First-principles data

(1 1 0) Co4Fe3 surface in #139
functional: RPBE
RPBE-calculated oxygen adsorption energy ΔE_O*: -0.35 eV
RPBE-calculated carbon adsorption energy ΔE_C*: 1.66 eV
carbon adsorption energy minus oxygen adsorption energy calculated with the RPBE functional: 2.01 eV

(0 0 1) AuGeP3Si surface in #8
functional: RPBE
RPBE-calculated oxygen adsorption energy ΔE_O*: -0.28 eV
DFT-RPBE CO adsorption energy: -0.15 eV
DFT-RPBE adsorption energy of atomic oxygen minus that of CO: -0.13 eV